| crystal | system | functional | remark | cluster binding energy per atom vs. separated adatoms on the surface (positive = bound) [eV] | detachment energy of one atom to an isolated adatom [eV] | E_bind per atom, free-atom reference (positive = stable) [eV] |
|---|---|---|---|---|---|---|
| a 2-atom Bi cluster on Ag(111) | lowest form found, unreacted with the surface | DFT-PBEsol | the same calculation in r2SCAN+rVV10 missed its lab check | 0.22 | 0.44 | 3.02 |